At the hybrid DFT (HSE06) level, Lu9Al3SO2 (P-3m1) shows a computed band-gap energy of 0.00 eV.